Computed values

DFT-HSE06 gives Lu_Hf–Sr_Hf in monoclinic HfO2 in P2_1/c, no. 14 (remark: shallow levels aren't counted) a lowest stable charge state of -3 e.

DFT-HSE06 predicts that Mg_Zr–Ta_Zr in m-ZrO2 (remark: shallow levels aren't counted) has a lowest stable charge state of -2 e.

DFT-HSE06 gives C_O–Ga_Si in α-quartz SiO2 in P3_221, no. 154 (remark: C_O–Ga_Si(-3) may not be converged; C_O–Ga_Si can rearrange into a lower defect; shallow levels aren't counted) a lowest stable charge state of -3 e.